Fe3Co2Ni (space group P4mm), (110) surface, 5.2 Å film / hybrid DFT (HSE06) / work function φ: 4.28 eV
YTe2, (100) film, about 11 Å thick, with S for the outermost Te / DFT (LDA) / work function φ: 5.98 eV
CrMo (space group Fd-3m, cubic), (311) face, film 3.6 angstroms in thickness / DFT (r2SCAN) (remark: doubtful) / work function φ: 4.15 eV
AlPt2Ba2 (space group R-3m, rhombohedral), (10-10) face, film 6.3 angstroms in thickness / SCAN+rVV10 / work function φ: 2.94 eV
Cu5Ag2 (space group R-3m, rhombohedral), (0001) face, film 14.8 angstroms in thickness / vdW-DF2 (remark: doubtful) / work function φ: 4.93 eV
MnMoV2, film, in (110) orientation,, approximately 8 Å thick, with Co on the outermost Mn sites / optB86b-vdW / work function φ: 4.79 eV
Sn3InAg (space group C2/m, monoclinic), (001) face, film 11.6 angstroms in thickness / DFT-PBEsol / work function φ: 4.08 eV
TaNbVW, (110) film, about 11 Å thick, with Mo for the outermost Nb / DFT-PBEsol / work function φ: 4.72 eV